TlMgGa₄O₈ (F4̄3m, No. 216) | G₀W₀@r2SCAN | quasiparticle band narrowing at the Fermi energy (G₀W₀ on top of r²SCAN): -4 % | r2SCAN+G0W0 occupied QP bandwidth: 2.20 eV | quasiparticle renormalization factor Z at EF from G₀W₀ on top of r²SCAN: 0.57
Ta4O7F5 (C2/m) | G₀W₀@r2SCAN | quasiparticle band narrowing at the Fermi energy (G₀W₀ on top of r²SCAN): 0.00 % | r2SCAN+G0W0 occupied QP bandwidth: 0.40 eV | quasiparticle renormalization factor Z at EF from G₀W₀ on top of r²SCAN: 0.58